Simulation summary

Within GGA-PBE, PbGe2S3 in P-3m1 is found to have a mean atomic volume of 22.3 Å³/atom. ordered PbHf0.5Ti0.5O3 in P4/mmm (under 5 GPa) was studied in GGA-PBEsol, where its unit-cell edge length a equals 4.000 angstrom, its cell parameter along the c axis equals 7.918 angstrom, its crystallographic density Dx equals 9.656 g/cm3, its average distance from each atom to its closest neighbor equals 2.120 angstrom, its minimum first-shell distance around O equals 1.898 angstrom and its longest O–X distance (X = first-shell neighbor) equals 2.061 angstrom. Within r²SCAN, Cd4Zn2S3Se3 in P-3m1 (remark: doubtful) is found to have a N(E) within ~0.4 eV of EF of 0.083 states/eV per atom. Within GGA-PBE, ordered In0.5Ga0.25Al0.25P in Cm (keeping the In2GaAlAs4 lattice) is found to have a hole effective mass mh* harmonically averaged over directions of 0.095 m_e. In2Au in Fm-3m was studied in r²SCAN+D3(BJ), where its N(E) within ~0.2 eV of EF equals 0.329 states/eV per atom, its average electron speed at the Fermi level equals 12.04 10⁵ m/s, its isotropic shear modulus μ (Hill approximation) equals 23.42 GPa, its VRH-averaged elastic modulus E equals 63.60 GPa, its elastic constant C11 equals 99.89 GPa and its elastic constant C12 equals 62.02 GPa. BiAl3O6 in Cm was studied in r²SCAN, where its theoretical smallest direct gap equals 0.540 eV. Within HSE, InAlO2 in I4mm (at 8 GPa) is found to have a theoretical smallest direct gap of 4.098 eV. Within revPBE+D3(BJ), anti-CdCl2-type Cs2O (biaxially strained by -2.25% in the (0001) plane) is found to have a CBM effective mass of 0.36 m_e. Within LDA, CuCo2 in I4/mcm (under 12 GPa) is found to have a N(E) within ~0.2 eV of EF of 1.149 states/eV per atom, a DOS spin polarization near EF of -70.54 % and a highest spin moment of any atom of 1.583 μB. A nanosheet of HfSe2 was studied in r²SCAN+rVV10, where its ionization energy equals 5.95 eV. Within r²SCAN, ordered GeSe0.5Te0.5 in Cm is found to have a unit-cell edge length a of 13.65 angstrom, a b of 4.060 angstrom, a cell parameter along the c axis of 11.98 angstrom, a crystallographic density Dx of 5.609 g/cm3, an average distance from each atom to its closest neighbor of 2.661 angstrom and a β angle of the conventional unit cell of 109.7 degrees. Within PBE+D3(BJ), ZrSiTe in P4/nmm ((100) in-plane biaxial strain of +1%, no out-of-plane cell relaxation) (remark: without LO-TO splitting) is found to have a top zone-centre optical mode of 336 cm-1.